First-principles data

At the r2SCAN shifted to the HSE06 gap level, tetragonal LaAc4N5 in I4 shows a static index of refraction (electronic only) of 2.74, a high-frequency dielectric constant ε_∞ of 7.48, a 589 nm refractive index of 2.85, a long-wavelength birefringence of 0.175, a 589 nm birefringence of 0.058 and an absorption threshold for vertical transitions at α = 1 μm⁻¹ of 1.11 eV. According to r2SCAN, tetragonal La2NiCu3Sb4 in P-4m2 has a worst-axis resistivity scaling figure of merit ρ_0 × λ of 84.8 ×10⁻¹⁶ Ω m². At the r2SCAN+rVV10 shifted to the HSE06 gap level, Na3ThTi2Te6 in C2/m shows a calculated offset of the absorption onset above the band gap of 0.17 eV, an absorption threshold for vertical transitions at α = 10 μm⁻¹ of 1.04 eV, an absorption coefficient at 589 nm from direct transitions of 1.7 per μm and a maximum theoretical PV efficiency for a 0.5-micrometer-thick absorber (direct absorption only) of 21.6 %. According to r2SCAN, MnRhPdAl in I-4m2 has an unscreened free-carrier plasma energy ħω_p of 3.49 eV, an unscreened plasma energy (minimum over polarisation directions) of 3.32 eV, a lowest plasmon excitation energy of 16.95 eV, a solar absorptance of an opaque sample of 42 %, a fraction of daylight transmitted by a 10-nm-thick film of 19 % and a hyperbolic bandwidth of 0.00 eV.